Task: estimate the r2SCAN result for the (11-20) surface of MgCd2S2Te (P3m1) (10.6 Å film).
Answer: surface energy σ 0.33 J/m^2

Q: What does HSE06 give for the (10-10) surface plane of TiRuP (P-62m) (21.5 Å film)?
A: The DOS near EF (about ±0.2 eV) is 0.448 states/eV per atom.

Q: What does SevenNet-0 (machine-learned potential) give for Li3Hg2In3Se3S5 (P1)?
A: The modulus of rigidity (Hill average) is 13.61 GPa, the Young's modulus E in the Hill approximation is 36.00 GPa, the largest normal-mode wavenumber at the simulation cell's Brillouin-zone center is 315.4 cm-1, the enthalpy of mixing ΔH_mix from the P-4 end members Li3Hg2In3Se8 and Li3Hg2In3S8 is 5.899 meV per atom, the polycrystalline Poisson's ratio ν (Hill average) is 0.323 and the longitudinal wave velocity of the polycrystalline aggregate is 3.321 km/s.

Task: estimate the PBEsol result for the (110) surface plane of Mg3Sc4Ru (P4/mmm) (11.4 Å film).
Answer: surface energy σ 1.32 J/m^2

Task: estimate the HSE06 result for AgInBi (F-43m).
Answer: DOS near EF (about ±0.4 eV) 0.481 states/eV per atom

Q: What does TM give for ScIn (P4/mmm)?
A: The DOS near EF (about ±0.4 eV) is 0.865 states/eV per atom.

Q: What does PBEsol give for Li2Ta5NbO16 (Pc)?
A: The total (electronic + ionic) dielectric constant is 29.5.

Task: estimate the r2SCAN result for Pt_Pd in antiperovskite PdCu3N (1 in 8).
Answer: substitution energy 0.34 eV

Q: What does HSE06 give for Zn substituting for Ga in CoGaSn (F-43m) (1 in 8)?
A: The DOS near EF (about ±0.4 eV) is 0.482 states/eV per atom.

Q: What does r2SCAN give for a neutral F interstitial in In3Al2N3As2 (Cm) (30-atom cell)?
A: The DOS near EF (about ±0.4 eV) is 0.069 states/eV per atom.

Task: estimate the PBEsol result for NaLi3Cu2As2 (Pm).
Answer: bulk modulus 41 GPa

Q: What does SCAN+rVV10 give for KPbF2Br (Cmcm)?
A: The average electron effective mass is 0.95 mₑ.

Task: estimate the HSE06 result for the (110) surface plane of Mg3TaPd4 (P4/mmm) (8.3 Å film) (remark: doubtful: it includes the strain energy of another functional's geometry).
Answer: surface energy σ 1.40 J/m^2

Q: What does sX-LDA give for the (110) surface plane of NaCaP (F-43m) (14.2 Å film)?
A: The computed E_gap is 1.44 eV.

Q: What does r2SCAN-L give for NpS2 (P4/nmm)?
A: The DOS near EF (about ±0.2 eV) is 1.180 states/eV per atom, the spin polarization near EF is 74.79 % and the largest atomic spin magnetic moment is 3.561 μB.

Task: estimate the HSE06 result for P_Al× in Ba2AlSiP (P-1) (30-atom cell).
Answer: computed energy gap between occupied and unoccupied states 0.170 eV

Q: What does r2SCAN give for KFeCr2O8 (C2/m) (remark: not the ground state)?
A: The largest atomic spin magnetic moment is 3.987 μB.

Q: What does r2SCAN+rVV10 give for the (010) surface plane of Pb3SSe2 (C2/c) (6.4 Å film)?
A: The surface energy σ is 0.74 J/m^2.

Q: What does MS1 give for WRh3 (P63/mmc)?
A: The DOS near EF (about ±0.4 eV) is 0.677 states/eV per atom.

Task: estimate the PBEsol result for the (100) surface plane of UPS (P4/nmm) (7.4 Å film).
Answer: net spin moment 0.61 Bohr magnetons per atom

Task: estimate the HSEsol result for WRuCuNi (Pmmm).
Answer: computed E_gap 0.00 eV

Q: What does BEEF-vdW give for La_Y in Mg3Y3RhCuZn (P3) (1 in 9)?
A: The DOS near EF (about ±0.4 eV) is 0.783 states/eV per atom.

Task: estimate the MS1 result for the (001) surface of CoPt (P4/nmm) (7.2 Å film).
Answer: DOS near EF (about ±0.2 eV) 0.838 states/eV per atom, spin polarization near EF -45.82 % and largest atomic spin magnetic moment 1.972 μB

Q: What does r2SCAN give for the (100) surface plane of Ag2GaBS4 (I-4) (11.0 Å film)?
A: The conduction band minimum below the vacuum level is 4.44 eV.